DFT results

With r2SCAN, we obtain for In3GaSeS5 (P3m1) a density of 4.59 g/cm³, an energy above competing phases of 41 meV/atom and a cohesive energy of 3.46 eV/atom.
With r2SCAN, we obtain for beta-aluminum titanate a density of 3.73 g/cm³, an energy above competing phases of 23 meV/atom and a cohesive energy of 6.55 eV/atom. When it is measured, the density is 3.68 g/cm³ (theoretical full density).
Calculations on Ag11Cr6O24 (C2/m) with r2SCAN+U yield a density of 5.82 g/cm³, an energy above competing phases of 7 meV/atom and a states at Fermi level of 0.23 per eV per atom.
With r2SCAN, we obtain for RuP2O6 (C2/c) a density of 3.97 g/cm³, an energy above competing phases of 103 meV/atom and a cohesive energy of 5.18 eV/atom.
With PBEsol, we obtain for Nb4SiS4 (I4/mcm) a density of 3.63 g/cm³, an energy above competing phases of 134 meV/atom and a states at Fermi level of 0.07 per eV per atom.
Calculations on Rb3La2V3O12 (C2/c) with r2SCAN yield a density of 4.40 g/cm³, an energy above competing phases of 16 meV/atom and a cohesive energy of 5.84 eV/atom.
With r2SCAN, we obtain for Li3Ag2AuGa4Al2O12 (C2/m) a density of 6.58 g/cm³ and a cohesive energy of 4.81 eV/atom.
With rev-vdW-DF2, we obtain for Sn3WO6 (R3) a density of 6.03 g/cm³.
With r2SCAN+rVV10, we obtain for TlS2 (I4/mcm) a density of 6.30 g/cm³, an energy above competing phases of 25 meV/atom, a cohesive energy of 3.04 eV/atom and a states at Fermi level of 0.64 per eV per atom.
With r2SCAN+U, we obtain for LaCrO3 (Pnma) a density of 6.73 g/cm³ and an energy above competing phases of -127 meV/atom. Experiment gives it a density of 6.74 g/cm³ (perovskite).
Calculations on aluminum telluride (Cc) with r2SCAN+rVV10 yield a density of 4.54 g/cm³, an energy above competing phases of 7 meV/atom and a cohesive energy of 3.50 eV/atom. In experiments on Al2Te3 (hexagonal, P63mc), the density is 4.5 g/cm³. In experiments on Al2Te3 (phase not stated), the cohesive energy is 3.36 eV per atom (heats of formation).
With PBEsol, we obtain for CsSc9Se12 (P31m) a density of 4.34 g/cm³, an energy above competing phases of 44 meV/atom and a states at Fermi level of 0.30 per eV per atom.
With r2SCAN, we obtain for W2Co3Si (P6_3/mmc) a density of 13.43 g/cm³, an energy above competing phases of 23 meV/atom, a cohesive energy of 5.96 eV/atom and a states at Fermi level of 0.87 per eV per atom.
Calculations on TiMnP (Pnma) with r2SCAN yield a density of 5.73 g/cm³, an energy above competing phases of -90 meV/atom, a cohesive energy of 4.83 eV/atom and a states at Fermi level of 0.21 per eV per atom.
Calculations on Ti2Mo4ZnSnC4 (P-6m2) with r2SCAN yield a density of 7.87 g/cm³, a cohesive energy of 5.95 eV/atom and a states at Fermi level of 0.588 per eV per atom.
Calculations on CuAg17Zn12Al6 (Pm) with PBEsol yield a density of 8.59 g/cm³, an energy above competing phases of 18 meV/atom and a states at Fermi level of 0.24 per eV per atom.
Calculations on ZrCo2Si2 (Pbcm) with r2SCAN yield a density of 6.77 g/cm³, an energy above competing phases of 132 meV/atom, a cohesive energy of 5.51 eV/atom and a states at Fermi level of 0.55 per eV per atom.
With r2SCAN, we obtain for ZrRe4N8 (P6_3/mmc) a density of 10.52 g/cm³, a cohesive energy of 6.15 eV/atom and a states at Fermi level of 0.011 per eV per atom.
With r2SCAN, we obtain for YGaC (Cmcm) a density of 5.90 g/cm³, an energy above competing phases of 147 meV/atom, a cohesive energy of 5.30 eV/atom and a states at Fermi level of 0.14 per eV per atom.
Calculations on Sr2AlAsO6 (Fm-3m) with r2SCAN yield a density of 5.77 g/cm³, an energy above competing phases of 115 meV/atom and a cohesive energy of 5.37 eV/atom.
Calculations on Mg14Zn15Al2Si29P60 (I-4) with LAK yield a density of 2.77 g/cm³ and an energy above competing phases of 15 meV/atom.
Calculations on Tc5CoIr2 (Amm2) with r2SCAN yield a density of 14.13 g/cm³, an energy above competing phases of 48 meV/atom, a cohesive energy of 6.46 eV/atom and a states at Fermi level of 0.57 per eV per atom.
With r2SCAN, we obtain for copper(I) sulfide (I4_132) a density of 6.28 g/cm³, an energy above competing phases of 78 meV/atom and a cohesive energy of 3.72 eV/atom. As measured, Cu2S (chalcocite, P21/c) has a density of 5.792 g/cm³ (X-ray density). As measured, Cu2S (phase not stated) has a cohesive energy of 3.55 eV per atom (heats of formation).
Calculations on Zr2Os3Ga (P63/mmc) with LDA yield a density of 14.18 g/cm³, an energy above competing phases of 101 meV/atom and a states at Fermi level of 1.11 per eV per atom.